First-principles data

BiGaIr2S6 (P2_1/m, #11); r²SCAN; field gradient Vzz (Bi) -47.2 ×10²¹ V/m²; field gradient's asymmetry (Bi) 0.90; quadrupole coupling size (Bi) 482 MHz; highest NQR line (Bi) 74.8 MHz; field gradient Vzz (Ga) -6.04 ×10²¹ V/m²; field gradient's asymmetry (Ga) 0.97
C20H20Cl2N2O4 (P-1, #2); r²SCAN+rVV10; field gradient Vzz (N) 2.30 ×10²¹ V/m²; field gradient's asymmetry (N) 0.92; quadrupole coupling size (N) 1.14 MHz; highest NQR line (N) 1.11 MHz; field gradient Vzz (Cl) 33.8 ×10²¹ V/m²; field gradient's asymmetry (Cl) 0.14
Sr3RhCmO6 (R-3c); r²SCAN; field gradient Vzz (Sr) 4.41 ×10²¹ V/m²; field gradient's asymmetry (Sr) 0.97; quadrupole coupling size (Sr) 32.5 MHz; highest NQR line (Sr) 4.98 MHz; field gradient Vzz (Rh) 2.82 ×10²¹ V/m²; field gradient's asymmetry (Rh) 0.00
YSc2Ni (Pnma, #62); r²SCAN; field gradient Vzz (Y) -4.19 ×10²¹ V/m²; field gradient's asymmetry (Y) 0.88; field gradient Vzz (Sc) 2.13 ×10²¹ V/m²; field gradient's asymmetry (Sc) 0.45; quadrupole coupling size (Sc) 11.3 MHz; highest NQR line (Sc) 2.37 MHz
Y2CuSn2 (C2/m); r²SCAN; field gradient Vzz (Cu) 1.06 ×10²¹ V/m²; field gradient's asymmetry (Cu) 0.05; quadrupole coupling size (Cu) 5.62 MHz; highest NQR line (Cu) 2.81 MHz
Na4BaSi2Se6 (C2, #5); r²SCAN+rVV10; field gradient Vzz (Ba) -1.51 ×10²¹ V/m²; field gradient's asymmetry (Ba) 0.78; quadrupole coupling size (Ba) 8.64 MHz; highest NQR line (Ba) 4.74 MHz; field gradient Vzz (Si) -2.97 ×10²¹ V/m²; field gradient's asymmetry (Si) 0.17
Sc2Ir3Ga9 (Cmcm, #63); r²SCAN; field gradient Vzz (Sc) 0.84 ×10²¹ V/m²; field gradient's asymmetry (Sc) 0.34; quadrupole coupling size (Sc) 4.45 MHz; highest NQR line (Sc) 0.943 MHz
La2CoHfO6 (P2_1/c, #14); r²SCAN+U; field gradient Vzz (La) -12.2 ×10²¹ V/m²; field gradient's asymmetry (La) 0.18; quadrupole coupling size (La) 60.7 MHz; highest NQR line (La) 13.0 MHz; field gradient Vzz (Co) 9.94 ×10²¹ V/m²; field gradient's asymmetry (Co) 0.44
SnIrS4 (C2/m); r²SCAN+rVV10; field gradient Vzz (Sn) -7.32 ×10²¹ V/m²; field gradient's asymmetry (Sn) 0.77
NaCSO3Cl3·H2O (P21/c); r²SCAN+rVV10; field gradient Vzz (Na) -0.98 ×10²¹ V/m²; field gradient's asymmetry (Na) 0.84; quadrupole coupling size (Na) 2.47 MHz; highest NQR line (Na) 1.37 MHz; field gradient Vzz (C) -2.44 ×10²¹ V/m²; field gradient's asymmetry (C) 0.11
Pt2CoGa (I4/mmm); r²SCAN; field gradient Vzz (Co) -2.13 ×10²¹ V/m²; field gradient's asymmetry (Co) 0.00; quadrupole coupling size (Co) 21.6 MHz; highest NQR line (Co) 4.63 MHz; field gradient Vzz (Ga) -1.49 ×10²¹ V/m²; field gradient's asymmetry (Ga) 0.00
Pd2Au3Sn8 (P2/m, #10); r²SCAN; field gradient Vzz (Pd) -4.70 ×10²¹ V/m²; field gradient's asymmetry (Pd) 0.85; quadrupole coupling size (Pd) 75.0 MHz; highest NQR line (Pd) 20.3 MHz
Sc3Pt2Zn (P-3m1, #164); r²SCAN; field gradient Vzz (Zn) -1.64 ×10²¹ V/m²; field gradient's asymmetry (Zn) 0.00; quadrupole coupling size (Zn) 4.84 MHz; highest NQR line (Zn) 1.45 MHz
Fr3PtO4 (I4/mmm, #139); r²SCAN; field gradient Vzz (O) -8.78 ×10²¹ V/m²; field gradient's asymmetry (O) 0.05; quadrupole coupling size (O) 5.43 MHz; highest NQR line (O) 1.63 MHz
Sr2CaRuO6 (P2_1/c, #14); r²SCAN; field gradient Vzz (Sr) -4.04 ×10²¹ V/m²; field gradient's asymmetry (Sr) 0.36; quadrupole coupling size (Sr) 29.8 MHz; highest NQR line (Sr) 4.91 MHz; field gradient Vzz (Ca) 0.61 ×10²¹ V/m²; field gradient's asymmetry (Ca) 0.13
KFeCrS3 (P2_1/m, #11); r²SCAN; field gradient Vzz (Cr) 0.91 ×10²¹ V/m²; field gradient's asymmetry (Cr) 0.84; quadrupole coupling size (Cr) 3.29 MHz; highest NQR line (Cr) 1.83 MHz